Within PBE+U, an ultrathin sheet of CuO2Sn in P4mm (thickness 1 layer) (remark: doubtful) is found to have an electronic density of states near the Fermi level (within about 0.2 eV) of 0.230 states/eV per atom.
Within r²SCAN, Mg3ZnO4 in P2/m is found to have a lattice parameter a of 5.169 Å, a b lattice parameter of 2.986 Å and a c lattice constant of 9.901 Å.
Within GGA-PBEsol, Ge3CSi6 in Cm is found to have a formation enthalpy of 0.2 eV/atom.
A (11-20)-oriented surface of CoO2Pd delafossite (film thickness 4.2 Å) was studied in GGA-PBEsol, where its E_surf equals 1.8 J/m2.